DFT results

Si vacancy near the SiO2/Si(111) interface, interface 2, 7.8 Å deep in Si, site with Si coordination number 4, μe at the VBM of Si, Si as the atomic reservoir by HISS (remark: one site in one model; not checked against measurements) → formation energy (charge +2) 4.32 eV, formation energy (charge +1) 4.37 eV, formation energy (charge -2) 6.96 eV
titanium aluminide (P4/mmm), unsupported nanowire of diameter 1.28 nm with its axis along [100], made, Al16Ti16 repeat unit of 32 atoms, indices of the 4-atom cell by RPBE on rescaled r2SCAN geometries → largest atomic magnetic moment 1.19 μB, lowest atomic magnetic moment (negative if opposed to the largest) -0.97 μB, net sum of the atomic magnetic moments (per 32-atom cell) 0.46 μB
tungsten carbide (P-6m2), Be impurity, rich limits from the elemental reference phases or the onset of spontaneous vacancy formation, neglecting secondary compound phases by PBEsol on r2SCAN geometries (remark: the same calculation in r2SCAN missed its lab check) → equilibrium activation energy of diffusion by C vacancies, from its most stable site (W-rich) 7.24 eV, equilibrium activation energy of diffusion by C vacancies, from its most stable site (C-rich) 8.22 eV
ferroelectric Pca2_1 Hf0.5Zr0.5O2(111) film sandwiched between Ru(0001) electrodes under short-circuit conditions, 6 cation planes thick, ordered alloy, hcp Ru strained to fit the film, abrupt single-domain model, polarization counted from cubic fluorite, with Zn in place of all the outermost cations and 1 O removed for each outermost cation at its top interface, polarized away from the top interface by PBEsol on r2SCAN+rVV10 geometries (remark: not checked against measurements) → out-of-plane electric field in the film (negative if it opposes the polarization) -6.3 MV/cm